HSE06-D3//r2SCAN+rVV10 predicts that BuOH adsorbed on amorphous Si3N4 with 4.3 NH2 and 4.3 NH per nm² (coverage 0.86 per nm², intact) (remark: not checked against measurements; one small patch, and a learned potential made the glass; the surface is metastable, as it has a lower form) has an adsorption energy (negative if bound) of -1.01 eV. rev-vdW-DF2 predicts that CH2F2 on a (2×2)-O overlayer at hcp hollows on Ru(0001), θ_O = 1/4 ML (coverage 0.99 per nm², intact) (remark: not checked against measurements) has an adsorption energy (negative if bound) of -0.35 eV. rev-vdW-DF2 predicts that H2 on CH2CHCH2-precovered Rh(111) (2.0 CH2CHCH2/nm²) (1.01 nm² cell) (remark: this method missed its lab check on clean surfaces; it may split as it lands) has an adsorption energy E_ads (negative = bound) of -0.39 eV and a change in adsorption energy relative to the clean surface (positive = weaker binding) of 0.08 eV. r2SCAN+rVV10 predicts that InCl3 adsorbed on Si(100)-(2×1), with one OH and one H on each dimer, and every OH on the same side of the row (coverage 0.85 per nm², intact) (remark: not checked against measurements; counts from the monomer, though the vapour can be largely dimers) has an adsorption energy (negative if bound) of -1.49 eV. RPBE-D3//r2SCAN+rVV10 gives SiH4 adsorbed on the α-cristobalite SiO2 (101) surface (4.9 single silanols nm⁻²) (coverage 0.61 per nm², intact) (remark: the same calculation in r2SCAN+rVV10 missed its lab check) an adsorption energy (negative if bound) of -0.19 eV. optB88-vdW//rev-vdW-DF2 gives NbI3 adspecies on the Si termination of NbSi2(10-12) (remark: the same calculation in rev-vdW-DF2 missed its lab check; the surface itself rearranges) an adsorption energy E_ads (negative = bound) of -4.96 eV and a formation energy, ΔE_form, using solid Nb, HI gas and H2 gas as references of -5.37 eV. RPBE-D3//r2SCAN+rVV10 gives SiMe3Cl adsorbed on bare GaN(10-10) (coverage 1.01 per nm², intact) (remark: not checked against measurements; at best metastable, as a reacted form is lower in r2SCAN+rVV10) an adsorption energy (negative if bound) of -0.80 eV. r2SCAN+rVV10//rev-vdW-DF2 gives the SiCl4/Mo(321) adsorption system (remark: the same calculation in rev-vdW-DF2 missed its lab check; some starts fell apart, so it may be short-lived) an adsorption energy E_ads (negative = bound) of -0.89 eV and an energy of formation from HCl(g), SiH4(g) and H2(g) of -4.22 eV. rev-vdW-DF2 gives HN(CH3)2 adsorbed on N-terminated ε-TaN(10-11) (remark: this method missed its lab check) an adsorption energy E_ads (negative = bound) of -1.92 eV and an energy of formation from CH4(g), NH3(g) and H2(g) of -0.03 eV. rev-vdW-DF2 predicts that AlH2(acac) adsorbed on Cu(111) (acac: acetylacetonate) (remark: this method missed its lab check; some starts fell apart, so it may be short-lived) has an adsorption energy E_ads (negative = bound) of -1.41 eV and a formation energy ΔE_f with respect to solid aluminum and gaseous CH4, H2O and H2 of 2.83 eV. HSE06-D3//r2SCAN+rVV10 gives MoO2Cl2 on hydroxylated β-Ga2O3(010) with 5.8 nm⁻² terminal and 5.8 nm⁻² bridging OH (coverage 0.73 per nm², intact) (remark: not checked against measurements) an adsorption energy (negative if bound) of -1.70 eV. rev-vdW-DF2 predicts that the CH3C(CH2)CH3 adsorbate on the Al/Rh-terminated RhAl(110) facet (remark: this method missed its lab check) has an adsorption energy E_ads (negative = bound) of -0.93 eV and a ΔE_f [CH4(g)/H2(g) reference] of 2.37 eV. vdW-DF2 gives Si2Cl6 adsorbed on bare Ir(111) (coverage 0.98 per nm², intact) (remark: the same calculation in r2SCAN+rVV10 missed its lab check; at best metastable, as a reacted form is lower in r2SCAN+rVV10) an adsorption energy (negative if bound) of -0.52 eV. r2SCAN+rVV10 predicts that Pt(MeCp)Me3 adsorbed on fluorinated monoclinic HfO2(-111), with 18.3 F per nm² (coverage 0.76 per nm², intact) (remark: not checked against measurements; the surface is metastable, as it has a lower form; a bond of the surface opens) has an adsorption energy (negative if bound) of -0.77 eV. RPBE//rev-vdW-DF2 gives SiCl3F on Ru/Si-terminated RuSi(110) (CsCl prototype) (remark: the same calculation in rev-vdW-DF2 missed its lab check) an adsorption energy E_ads (negative = bound) of 0.32 eV and a formation energy referenced to gas-phase HF, SiH4, HCl and H2 of -2.90 eV. r2SCAN+rVV10 predicts that InMe3 adsorbed on fluorinated monoclinic ZrO2(-111), with 18.0 F per nm² (coverage 0.75 per nm², intact) (remark: not checked against measurements; partly dissociated, with a bond stretched by over 18%; the surface is metastable, as it has a lower form; at best metastable, as a reacted form is lower in r2SCAN+rVV10; a bond of the surface opens) has an adsorption energy (negative if bound) of -0.80 eV. RPBE-D3//r2SCAN+rVV10 predicts that atomic O adsorbed on a free sheet of graphene (coverage 0.77 per nm²) (remark: not checked against measurements) has an adsorption energy (negative if bound) of -1.78 eV and an adsorption energy with respect to 1/2 O2(g) of 1.12 eV. rev-vdW-DF2//r2SCAN+rVV10 gives XeF2 on freestanding 1L-WSe2 (coverage 0.66 per nm², intact) (remark: not checked against measurements) an adsorption energy (negative if bound) of -0.23 eV. RPBE-D3//r2SCAN+rVV10 gives atomic H/Cu2O(111), clean surface (coverage 0.81 per nm²) (remark: not checked against measurements; distant slab atoms move, so it may depend on the cell's size; the surface is metastable, as it has a lower form) an adsorption energy (negative if bound) of -2.21 eV and an adsorption energy with respect to 1/2 H2(g) of 0.08 eV. optB88-vdW//rev-vdW-DF2 gives SiBr3N(CH3)2 adsorbed on Si-terminated tetragonal MoSi2(112) (remark: the same calculation in rev-vdW-DF2 missed its lab check) an adsorption energy E_ads (negative = bound) of -1.11 eV and a formation energy relative to CH4(g), NH3(g), SiH4(g), HBr(g) and H2(g) of -2.19 eV. r2SCAN+rVV10 predicts that AlCl3 on unpassivated InAs(110) (coverage 0.64 per nm², intact) (remark: this method missed its lab check; counts from the monomer, though the vapour can be largely dimers) has an adsorption energy (negative if bound) of -2.13 eV. rev-vdW-DF2//r2SCAN+rVV10 gives CF2 on the fluorinated (111) surface of bixbyite In2O3 carrying 3.4 bridging F atoms per nm² (coverage 0.56 per nm², intact) (remark: not checked against measurements; electrons probably enter the slab's conduction band, so it's sensitive to the cell and method; at best metastable, as a reacted form is lower in r2SCAN+rVV10; a bond of the surface opens) an adsorption energy (negative if bound) of -2.85 eV. RPBE-D3//r2SCAN+rVV10 gives CF2 adsorbed on hydroxylated hexagonal La2O3(0001) with 10.0 OH per nm² (coverage 0.83 per nm², intact) (remark: not checked against measurements; one of several forms of this termination; the surface is metastable, as it has a lower form; at best metastable, as a reacted form is lower in r2SCAN+rVV10; a bond of the surface opens) an adsorption energy (negative if bound) of -1.23 eV. r2SCAN+rVV10 predicts that PH3 on freestanding 1L-WS2 (coverage 0.72 per nm², intact) (remark: not checked against measurements) has an adsorption energy (negative if bound) of -0.17 eV. optB88-vdW//rev-vdW-DF2 predicts that AlHBr2 adspecies on the Al termination of Al3Ti(110) (remark: the same calculation in rev-vdW-DF2 missed its lab check) has an adsorption energy E_ads (negative = bound) of -2.07 eV and a formation energy, ΔE_form, using solid Al, HBr gas and H2 gas as references of -3.94 eV. RPBE-D3//r2SCAN+rVV10 predicts that GeH4 on unpassivated AlN(10-10) (coverage 1.08 per nm², intact) (remark: not checked against measurements; at best metastable, as a reacted form is lower in r2SCAN+rVV10) has an adsorption energy (negative if bound) of -0.54 eV. RPA@PBEsol//r2SCAN+rVV10 predicts that NH3 on non-crystalline Al2O3 with 7.2 F per nm² (coverage 0.90 per nm², intact) (remark: not checked against measurements; one small patch, and a learned potential made the glass; the surface is metastable, as it has a lower form; a bond of the surface opens) has an adsorption energy (negative if bound) of -1.64 eV. rev-vdW-DF2 gives O2 adsorbed on TiN(111), with a full layer of O in the places of the next N (coverage 1.08 per nm², intact) (remark: not checked against measurements; an idealized termination; at best metastable, as a reacted form is lower in r2SCAN+rVV10; a bond of the surface opens) an adsorption energy (negative if bound) of -2.08 eV. optB88-vdW//rev-vdW-DF2 gives Si2H6(ads) on CoSi2(111) (Si-term., 1.8 PF3/nm² preadsorbed) (1.12 nm² cell) (remark: the same calculation in rev-vdW-DF2 missed its lab check on clean surfaces) an adsorption energy E_ads (negative = bound) of -0.53 eV and a change in adsorption energy relative to the clean surface (positive = weaker binding) of -0.11 eV. optB88-vdW//rev-vdW-DF2 predicts that the SiF4 adsorbate on the Co/Si-terminated CoSi(100) facet (remark: the same calculation in rev-vdW-DF2 missed its lab check) has an adsorption energy E_ads (negative = bound) of -0.31 eV and an energy of formation from HF(g), SiH4(g) and H2(g) of -5.67 eV. RPBE//rev-vdW-DF2 gives CH3CH2CH2CH3 on the silicon-terminated (021) surface of C49-phase TiSi2 (lattice parameters a < c < b) (remark: the same calculation in rev-vdW-DF2 missed its lab check) an adsorption energy E_ads (negative = bound) of 0.18 eV and a ΔE_f [CH4(g)/H2(g) reference] of 2.56 eV. RPBE-D3//r2SCAN+rVV10 gives EtSH adsorbed on Si0.5Ge0.5(100)-(2×1), with one Cl on each dimer atom (coverage 0.82 per nm², intact) (remark: not checked against measurements; one random arrangement of the alloy) an adsorption energy (negative if bound) of -0.23 eV.